First-principles data

At the LDA level, tetragonal Ni5Ru4 in I4/mmm shows a mean density of states in a window of roughly ±0.2 eV centred on E_F of 1.501 states/eV per atom.
According to SG4, rhombohedral Y4SeS2 in R-3m has a mean density of states in a window of roughly ±0.2 eV centred on E_F of 0.554 states/eV per atom.
At the r2SCAN level, orthorhombic Sn4Ir in Ccce shows a mean density of states in a window of roughly ±0.2 eV centred on E_F of 0.358 states/eV per atom.
According to TPSS, AgSn2Se3 in Immm has a mean density of states in a window of roughly ±0.2 eV centred on E_F of 0.351 states/eV per atom.
According to r2SCAN, tetragonal Fe3V in I4/mmm (remark: doubtful) has a mean density of states in a window of roughly ±0.2 eV centred on E_F of 0.443 states/eV per atom, a mean Fermi velocity ⟨v_F⟩ of 4.415 10⁵ m/s, a spin polarization ratio near the Fermi energy of -39.16 % and a maximum atom-resolved spin moment of 2.707 Bohr magnetons.
At the LDA level, cubic AlCo2Mo in Fm-3m shows a mean density of states in a window of roughly ±0.2 eV centred on E_F of 1.221 states/eV per atom, a mean Fermi velocity ⟨v_F⟩ of 2.035 10⁵ m/s, a spin polarization ratio near the Fermi energy of -34.87 % and a maximum atom-resolved spin moment of 0.794 Bohr magnetons.
According to LDA, hexagonal PdCaP in P6_3/mmc (+2% biaxial strain parallel to (10-10)) has a mean density of states in a window of roughly ±0.2 eV centred on E_F of 0.604 states/eV per atom.
At the r2SCAN level, tetragonal ZnPd3Dy2Si4 in P-4m2 shows a mean density of states in a window of roughly ±0.2 eV centred on E_F of 0.773 states/eV per atom, a spin polarization ratio near the Fermi energy of -60.94 % and a maximum atom-resolved spin moment of 4.743 Bohr magnetons.